Ta₄WC₂N₃ (Cm, no. 8), neutral Ta-site vacancy (next to 3 C and 3 N), 30-atom cell by DFT (r2SCAN) → mean outward shift of the defect site's first shell of neighbours 0.105 Å, largest shift of a host atom 0.158 Å
Ta15Ru (Pm-3m), neutral Ta vacancy (site 1 of 4), 32-atom cell by DFT (r2SCAN) → mean outward shift of the defect site's first shell of neighbours -0.197 Å, largest shift of a host atom 0.197 Å
TiNb₂As (P1, no. 1), neutral Ti-site vacancy, 32-atom cell by DFT (r2SCAN) → mean outward shift of the defect site's first shell of neighbours -0.025 Å, largest shift of a host atom 0.156 Å
simple hexagonal graphite (C), neutral vacancy, 72-atom cell by r2SCAN+rVV10 → mean outward shift of the defect site's first shell of neighbours 0.029 Å, largest shift of a host atom 0.029 Å
Sr2AuAg3Al4 (P-4m2), neutral Al vacancy (site 1 of 3), 30-atom cell by DFT (r2SCAN) → mean outward shift of the defect site's first shell of neighbours -0.018 Å, largest shift of a host atom 0.209 Å
MoBr₄ (C2/m, no. 12), neutral Br-site vacancy (site 1 of 3), 30-atom cell by r2SCAN+rVV10 → mean outward shift of the defect site's first shell of neighbours 0.445 Å, largest shift of a host atom 0.541 Å
MoTaS₂Se₂ (P6̄m2, no. 187), neutral S-site vacancy, 24-atom cell by r2SCAN+D3(BJ) → mean outward shift of the defect site's first shell of neighbours 0.180 Å, largest shift of a host atom 0.439 Å
Hf₂CoCu₃Al₂ (P3m1, no. 156), neutral Al-site vacancy (next to 3 Co and 3 Cu), 32-atom cell by DFT (r2SCAN) → mean outward shift of the defect site's first shell of neighbours -0.022 Å, largest shift of a host atom 0.082 Å
AuCu₂Zn (P4/mmm, no. 123), neutral Cu-site vacancy, 32-atom cell by DFT (r2SCAN) → mean outward shift of the defect site's first shell of neighbours -0.021 Å, largest shift of a host atom 0.056 Å
Sc₃C₂Sb (P6₃/mmc, no. 194), neutral Sb-site vacancy, 36-atom cell by DFT (r2SCAN) → mean outward shift of the defect site's first shell of neighbours -0.001 Å, largest shift of a host atom 0.056 Å
ordered Sn₀.₃₇₅Ge₀.₆₂₅ (Pmm2, no. 25), neutral Ge-site vacancy (site 1 of 3), 32-atom cell by DFT (r2SCAN) → mean outward shift of the defect site's first shell of neighbours -0.367 Å, largest shift of a host atom 0.477 Å
TiNbCN (P6̄m2, no. 187), neutral N-on-C antisite defect (next to 4 Nb and 1 Ti), 36-atom cell by DFT (r2SCAN) → mean outward shift of the defect site's first shell of neighbours -0.004 Å, largest shift of a host atom 0.021 Å
Al₆As₅Sb (P3m1, no. 156), neutral As-on-Al antisite defect (site 4 of 6), 48-atom cell by DFT (r2SCAN) → mean outward shift of the defect site's first shell of neighbours 0.131 Å, largest shift of a host atom 0.133 Å
MgTaIr₂ (P4/mmm, no. 123), neutral Ta-site vacancy, 32-atom cell by DFT (r2SCAN) → mean outward shift of the defect site's first shell of neighbours -0.073 Å, largest shift of a host atom 0.269 Å
CsCl₂ (P1̄, no. 2), neutral Cs-site vacancy, 30-atom cell by DFT (PBEsol) → mean outward shift of the defect site's first shell of neighbours 0.220 Å, largest shift of a host atom 0.565 Å
ordered Mg₀.₅Hg₀.₅Te (P4̄m2, no. 115), neutral Te-site vacancy, 32-atom cell by DFT (r2SCAN) → mean outward shift of the defect site's first shell of neighbours -0.130 Å, largest shift of a host atom 0.937 Å
V7Ru (Im-3m), neutral Ru-on-V antisite (next to 2 Ru and 6 V), 32-atom cell by DFT (r2SCAN) → mean outward shift of the defect site's first shell of neighbours 0.000 Å, largest shift of a host atom 0.057 Å
UPdSn (P63/mmc), neutral Pd vacancy, 36-atom cell by DFT (PBEsol) → mean outward shift of the defect site's first shell of neighbours -0.013 Å, largest shift of a host atom 0.051 Å
Rb₄Au₂SbBi (Amm2, no. 38), neutral Sb-on-Bi antisite defect, 32-atom cell by DFT (r2SCAN) → mean outward shift of the defect site's first shell of neighbours -0.063 Å, largest shift of a host atom 0.065 Å
CrSnO4 (I-4m2), neutral Sn vacancy, 30-atom cell by DFT (PBEsol) → mean outward shift of the defect site's first shell of neighbours 0.174 Å, largest shift of a host atom 0.485 Å
HfTa2Si2 (P4/mbm), neutral Si-on-Hf antisite, 40-atom cell by DFT (r2SCAN) → mean outward shift of the defect site's first shell of neighbours -0.028 Å, largest shift of a host atom 0.029 Å
Ba₂CuSn₃ (Fmmm, no. 69), neutral Cu-site vacancy, 24-atom cell by DFT (r2SCAN) → mean outward shift of the defect site's first shell of neighbours -0.033 Å, largest shift of a host atom 0.048 Å
Mn₂Ni₅Ge (Pbam, no. 55), neutral Ni-site vacancy (site 2 of 3), 32-atom cell by DFT (PBEsol) → mean outward shift of the defect site's first shell of neighbours -0.026 Å, largest shift of a host atom 0.150 Å
ordered Rb₀.₅K₀.₅ScS₂ (P6̄m2, no. 187), neutral S-site vacancy (site 1 of 2), 32-atom cell by DFT (r2SCAN) → mean outward shift of the defect site's first shell of neighbours 0.052 Å, largest shift of a host atom 0.052 Å